Calculated properties

Calculations on La6 Li1 Mg3 Sr2 (I4mm) with r²SCAN yield an atomic volume of 36 Å³/atom.